DFT results

formula & space group & system & theory & remark & result \\
\hline
Sc2Y2La2O9 & #156 & - & r²SCAN & - & CBM effective mass 1.59 m0 \\
In4P3Cl3 & Cm & - & GGA-PBE & - & mass density 4.055 g/cm³; average nearest-neighbor distance ⟨dNN⟩ 2.503 Å; a-axis lattice constant 14.86 Å; lattice parameter b 4.089 Å; length of lattice vector c 10.12 Å; β (conventional cell) 118.7 deg \\
FeAs2 & #58 & using the RuAs2 cell parameters & GGA-PBEsol & - & Voigt–Reuss–Hill shear modulus 90.23 GPa; Hill Young's modulus EH 200.6 GPa; ν_VRH 0.112; longitudinal sound speed in the polycrystalline material 5.482 km s⁻¹; transverse wave speed cT in a polycrystalline solid 3.624 km s⁻¹ \\
In2Na2GeS6 & #9 & +2.25% strain applied along the [100] axis & GGA-PBE & doubtful & hole effective mass (harmonic mean over directions) 1.339 m0 \\
Zr2SnBaO6 & #123 & under an applied pressure of 2 GPa & GGA-PBEsol & - & volume change -1.163 % \\
PbCaF4 & #129 & - & PET-MAD-S 1.6+D3(BJ) (machine-learned potential) & - & average volume per atom 15 Å^3/atom \\
CSi5 & #44 & - & DFT-LDA & - & average volume per atom 16 Å^3/atom \\
InCu & #221 & - & GGA-PBE & - & formation energy 0.2 eV per atom \\